Formula & Symmetry & Method & Remark & Result \\
\hline
Li4B2O5 & C2/c, No. 15 & r2SCAN & - & energy of formation -2.43 eV/atom \\
Ca4Sn2N & I41/amd, No. 141 & HSE06 & - & computed band gap 0.00 eV \\
Ni2Rh4Zn & C2/m, No. 12 & r2SCAN & - & volume 12.9 Å³/atom \\
Zr2Pt & I4/mcm, No. 140 & r2SCAN & - & states at the Fermi level 0.99 per eV per atom \\
RbZrS2F & P21/m, No. 11 & r²SCAN+rVV10 & - & mean Bader basin volume (Rb) 26.4 Å³; mean Bader basin volume (Zr) 12.0 Å³; mean Bader basin volume (S) 32.4 Å³; mean Bader basin volume (F) 16.9 Å³ \\
SrZr2F10 & C2/c, No. 15 & r2SCAN & - & electron density of states mass 6.1 m_e; effective density of conduction states at 300 K 3.8e+20 per cm³; distance to the next conduction band 0.01 eV; hole mass 16 m_e; hole density of states mass 12 m_e; effective density of valence states at 300 K 1.1e+21 per cm³ \\
KCuMnBr5 & C2/c, No. 15 & r²SCAN+U+rVV10 & - & states at the Fermi level 0.077 per eV per atom \\
NbAg2Zn3 & P4/mmm & r2SCAN & - & colour CIELAB (L*) 78; colour CIELAB (a*) 2; colour CIELAB (b*) 6; colour CIELAB (C*) 6 \\
Mg2NiCu & Fm-3m, No. 225 & r2SCAN & - & bulk modulus 87 GPa \\
InGa2Sn2 & P4/mbm, No. 127 & r2SCAN & - & electrons per atom (filled shells, Ga 4p) 1.9; band centre from the Fermi level (filled shells, Ga 4p) -4.00 eV; electrons per atom (filled shells, Sn 5s) 1.5; band centre from the Fermi level (filled shells, Sn 5s) -6.54 eV; electrons per atom (filled shells, Sn 5p) 2.2; band centre from the Fermi level (filled shells, Sn 5p) -3.50 eV \\
Tl2NiAs2O6 & P-1 & r²SCAN+U+rVV10 shifted to the HSE06 gap & - & onset of direct absorption at 1 per μm 3.36 eV; computed onset above band gap 0.08 eV; onset of direct absorption at 10 per μm 4.07 eV; direct absorption at 589 nm 0.00 per μm; efficiency of an ideal solar cell 0.5 μm thick by direct absorption 1.4 % \\
W2Co3Rh3 & P-6m2, No. 187 & r2SCAN & metallic, and in good metals electrons carry most of the heat & bulk over shear modulus 2.00; longitudinal sound speed 5.70 km/s; transverse sound speed 3.12 km/s; mean sound speed 3.48 km/s; Debye temperature 441 K; minimum lattice thermal conductivity 1.2 W/(m K) \\
ScZrNi2Sb2 & I-42d, No. 122 & r2SCAN & - & states at Fermi level with spin-orbit coupling 0.40 per eV per atom \\
Bi3InS6 & P21/m & r²SCAN+rVV10 & - & electrons per atom (filled shells, Bi 6s) 1.9; band centre from the valence band top (filled shells, Bi 6s) -10.51 eV; electrons per atom (filled shells, Bi 6p) 2.2; electrons per atom (filled shells, In 5s) 0.9; band centre from the valence band top (filled shells, In 5s) -6.85 eV; electrons per atom (filled shells, In 5p) 1.6 \\
BaGeTeO6 & P-31c, No. 163 & r2SCAN & - & field gradient Vzz (Ba) -15.2 ×10²¹ V/m²; field gradient's asymmetry (Ba) 0.00; quadrupole coupling size (Ba) 86.8 MHz; highest NQR line (Ba) 43.4 MHz; field gradient Vzz (Ge) 0.84 ×10²¹ V/m²; field gradient's asymmetry (Ge) 0.00 \\
MoP & Pnma, No. 62 & r2SCAN & - & states at the Fermi level per eV per atom of its element (Mo 4d) 0.78; states at the Fermi level per eV per atom of its element (P 3p) 0.086 \\
Y2CoPtO6 & P21/c & r²SCAN+U & - & mean Bader charge (Y) 2.25 e; mean Bader charge (Co) 1.40 e; mean Bader charge (Pt) 1.50 e; mean Bader charge (O) -1.23 e \\
Ca2GaBi2 & Cmc21 & r²SCAN+rVV10 & - & colour CIELAB (L*) 75; colour CIELAB (a*) 0.00; colour CIELAB (b*) -2; colour CIELAB (C*) 2 \\
BaZnGeSe4 & Ama2, No. 40 & r²SCAN+rVV10 & - & electrons per atom (filled shells, Ge 4p) 2.3; electrons per atom (filled shells, Se 4p) 4.8; band centre from the valence band top (filled shells, Se 4p) -1.73 eV \\
C7H8Br3N & P21/c, No. 14 & r²SCAN + spin-orbit coupling & - & valence spin splitting 0.00 meV; valence spin splitting coefficient α 0.00 eV Å; conduction spin splitting 0.00 meV; conduction spin splitting coefficient α 0.00 eV Å \\
Nb4PTe4 & Pbam, No. 55 & r²SCAN+rVV10 & - & states at the Fermi level 0.30 per eV per atom \\
Ba8RhPtAu2 & P2/m, No. 10 & r2SCAN & - & plasma frequency 1.84 eV; rms Fermi velocity 3.58 ×10⁵ m/s; resistivity times mean free path 55.0 ×10⁻¹⁶ Ω m²; lowest plasma frequency 1.69 eV; highest plasma frequency 1.93 eV; resistivity times mean free path along best axis 52.3 ×10⁻¹⁶ Ω m² \\
K3CePa2Te6 & C2/m, No. 12 & r²SCAN+rVV10 & - & energy of formation -1.30 eV/atom \\
Ni2NbSn & Fm-3m, No. 225 & r2SCAN & - & energy of formation -0.20 eV/atom \\
Cs2Li2PuS4 & C2/m, No. 12 & r²SCAN+rVV10 & - & magnetisation 0.20 T \\
NbSb3O8 & Pc, No. 7 & r2SCAN & - & volume 13.3 Å³/atom \\
CsBaSb & P63/mmc, No. 194 & r²SCAN+rVV10 shifted to the HSE06 gap & - & computed onset above band gap 0.29 eV; onset of direct absorption at 10 per μm 2.01 eV; direct absorption at 589 nm 13 per μm; efficiency of an ideal solar cell 0.5 μm thick by direct absorption 23.8 % \\
La2Ni4Ga5 & Fmmm, No. 69 & r2SCAN & - & bulk modulus 106 GPa \\
ZrTi2Se6 & C2/m & r²SCAN+rVV10 & - & permittivity at 633 nm (ε1) -1.7; permittivity at 633 nm (ε2) 11 \\
YIrP & I41md & r2SCAN & - & states at the Fermi level 0.46 per eV per atom \\
Ta3Ru2Pt & Cmmm & r2SCAN & - & mean interband ε2 from 800 to 2500 nm 43 \\
Gd6CoCl10 & P-1, No. 2 & r²SCAN+rVV10 & - & energy above hull 0.0 meV/atom; cohesive energy 4.75 eV/atom; density 4.81 g/cm³ \\